Calculated properties

Compound  Symmetry  Theory  Remark  Result  measured
Cu$_{2}$Ta$_{4}$O$_{11}$  P2$_{1}$/c  r2SCAN  -  compression modulus 194 GPa  -
NdHfGeTaO$_{8}$  C2  r2SCAN  4f moments left out  net spin moment 0.00 Bohr magnetons per atom  -
h-BN-type zinc oxide  P6$_{3}$/mmc  DD-r²SCANH with spin-orbit coupling  -  calculated band gap E$_{g}$ 3.57 eV  ZnO (P63mc): band gap 3.44 eV (0 K)
Mg$_{4}$Zn$_{7}$O$_{11}$(010) surface  Cc  r2SCAN  -  IP 5.74 eV  -